Computed values

| Compound | Symmetry | System | Functional | Result |
|---|---|---|---|---|
| tetragonal TiPtHg | P4/nmm | +3.6% shear strain between [100] and [001] | DFT (LDA) | density of states within about 0.2 eV of the Fermi level 0.890 states/eV per atom; energy relative to the unstrained cell 4.932 meV/atom; shear stress 2.653 GPa |
| hexagonal Sc<sub>3</sub>PtRh<sub>2</sub>Ga<sub>3</sub> | P-62m | - | DFT-PBEsol | density of states within about 0.2 eV of the Fermi level 0.678 states/eV per atom |